Computed values

Q: What does rev-vdW-DF2//r2SCAN+rVV10 give for the reaction O-BF2* + H2O → O-BF(OH)* + HF (co-reactant's ligand exchange; following O-H* + BF3 → O-BF2* + HF; the grafted B is bonded to one O of the surface) on α-cristobalite SiO2(101) with 4.9 single silanols per nm² (1.63 nm² cell) (remark: not checked against measurements)?
A: The reactant E_ad (negative for exothermic adsorption) is -0.85 eV, the E(separated products) − E(separated reactants) is 0.06 eV, the final-state energy with the by-product desorbed, referenced to the isolated reactants (best site found) is -0.05 eV, the reaction energy from isolated reactants to adsorbed products (before desorption) is -0.42 eV and the ΔE_des (gaseous product) is 0.48 eV.